{"compound": "BeCd3Se4", "space_group": "P-43m", "method": "DFT-PBEsol", "remark": "doubtful", "mean electronic dielectric constant ε_∞": 7.382, "mean long-wavelength refractive index": 2.717}
{"compound": "Rb2TiBr4Cl2", "space_group": "I4/mmm", "method": "DFT-r2SCAN", "mean electronic dielectric constant ε_∞": 3.493, "mean long-wavelength refractive index": 1.869}
{"compound": "BaYSe2F", "space_group": "P4/mmm", "system": "under biaxial strain of -3% in the (001) plane, other dimensions fixed", "method": "DFT (LDA)", "mean electronic dielectric constant ε_∞": 6.032, "mean long-wavelength refractive index": 2.456, "n_e − n_o": -0.424}
{"compound": "BaSr3Mg2As4", "space_group": "Cm", "method": "DFT-r2SCAN", "mean electronic dielectric constant ε_∞": 7.610, "mean long-wavelength refractive index": 2.759}